Calculated properties

magnesium cadmium zinc oxide Mg6CdZnO8 [P4/mmm] / r2SCAN + spin-orbit coupling / hole-band spin splitting 0.00 meV / valence-band spin-splitting strength α_v 0.00 eV Å / conduction-electron spin splitting 0.00 meV / conduction-band spin-splitting coefficient α 0.00 eV Å
potassium copper thorium selenide KCuThSe3 [Cmcm] / r2SCAN + spin-orbit coupling / hole-band spin splitting 0.00 meV / valence-band spin-splitting strength α_v 0.00 eV Å / conduction-electron spin splitting 0.00 meV / conduction-band spin-splitting coefficient α 0.00 eV Å
C15H12Ag2N4O6S [P-1] / r2SCAN + spin-orbit coupling / hole-band spin splitting 0.00 meV / valence-band spin-splitting strength α_v 0.00 eV Å / conduction-electron spin splitting 0.00 meV / conduction-band spin-splitting coefficient α 0.00 eV Å
bismuth magnesium tin oxide Bi2MgSnO6 [R3] / r2SCAN + spin-orbit coupling / hole-band spin splitting 8 meV / conduction-electron spin splitting 210 meV / conduction-band spin-splitting coefficient α 0.84 eV Å
C16H15N3OS [P-1] / r2SCAN + spin-orbit coupling / hole-band spin splitting 0.00 meV / valence-band spin-splitting strength α_v 0.00 eV Å / conduction-electron spin splitting 0.00 meV / conduction-band spin-splitting coefficient α 0.00 eV Å
sodium magnesium fluoride Na4MgF6 [R-3c] / r2SCAN + spin-orbit coupling / hole-band spin splitting 0.00 meV / valence-band spin-splitting strength α_v 0.00 eV Å / conduction-electron spin splitting 0.00 meV / conduction-band spin-splitting coefficient α 0.00 eV Å
RbLu2CuSeS3 [Cmcm] / r2SCAN + spin-orbit coupling / hole-band spin splitting 0.00 meV / valence-band spin-splitting strength α_v 0.00 eV Å / conduction-electron spin splitting 0.00 meV / conduction-band spin-splitting coefficient α 0.00 eV Å
Na2(OH)Cl [P21/m] / r2SCAN + spin-orbit coupling / hole-band spin splitting 0.00 meV / valence-band spin-splitting strength α_v 0.00 eV Å / conduction-electron spin splitting 0.00 meV / conduction-band spin-splitting coefficient α 0.00 eV Å